Within r2SCAN+SOC, the point defect Pt<sub>Ga</sub> in MAX-phase Nb<sub>2</sub>GaC (sublattice concentration 1/8) is found to have a density of states within about 0.4 eV of the Fermi level of 0.386 states/eV per atom.
A neutral vanadium antisite on the Pd site in VPt<sub>4</sub>Pd<sub>2</sub> (C2/m) (simulation box of 28 atoms) was studied in r2SCAN meta-GGA, where its density of states within about 0.4 eV of the Fermi level equals 0.958 states/eV per atom.
Within DFT (PBEsol), the neutral point defect Zn<sub>Cu</sub> in CaCu<sub>2</sub>Zn<sub>3</sub> (P6/mmm) (simulation box of 36 atoms) is found to have a density of states within about 0.4 eV of the Fermi level of 0.438 states/eV per atom.
Within r2SCAN meta-GGA, HfFe<sub>5</sub>B<sub>2</sub> (Immm) is found to have a density of states within about 0.4 eV of the Fermi level of 0.383 states/eV per atom, a spin polarisation near the Fermi level of -2.70 % and a largest spin moment on one atom of 2.446 μB.
Within DFT (PBEsol), the point defect Ge<sub>O</sub> (site 1 of 3) in gamma-Ti<sub>3</sub>O<sub>5</sub> (sublattice concentration 1/20) (remark: doubtful: the average over energy may be far from the value at the Fermi level itself, and can even change the other way) is found to have a density of states within about 0.4 eV of the Fermi level of 0.625 states/eV per atom.
Within r2SCAN meta-GGA, V substituting for Mo in HfMoN2 (P-6m2) (25% V) is found to have a density of states within about 0.4 eV of the Fermi level of 0.415 states/eV per atom.
The neutral point defect Nb<sub>V</sub> in TaNb<sub>2</sub>VN<sub>4</sub> (P-6m2) (simulation box of 32 atoms) was studied in r2SCAN meta-GGA, where its density of states within about 0.4 eV of the Fermi level equals 0.130 states/eV per atom.
Within DFT-LDA, a neutral C interstitial in ZrRh2Cu (P4/mmm) (32-atom cell) is found to have a density of states within about 0.4 eV of the Fermi level of 0.415 states/eV per atom.
Within HSE06 hybrid DFT, the neutral point defect Vac<sub>Rh</sub> (next to 6 Mo and 6 Rh) in MoRh<sub>2</sub> (Cmcm) (simulation box of 36 atoms) is found to have a density of states within about 0.4 eV of the Fermi level of 0.577 states/eV per atom.
N substituting for C in Ti3TaC (C2/m) (1 in 6) was studied in DFT (PBEsol), where its density of states within about 0.4 eV of the Fermi level equals 0.992 states/eV per atom.
A neutral N vacancy (next to 6 Ta) in Ta2WCN2 (P3m1) (24-atom cell) was studied in r2SCAN+rVV10, where its density of states within about 0.4 eV of the Fermi level equals 0.228 states/eV per atom.
Within DFT (PBEsol), TaTi<sub>5</sub> (P6/mmm) is found to have a density of states within about 0.4 eV of the Fermi level of 1.223 states/eV per atom, a highest zone-centre vibration of the computed cell of 291.6 cm⁻¹ and an energy of mixing from Ti and Ta in the P6/mmm structure of -1.799 meV/atom.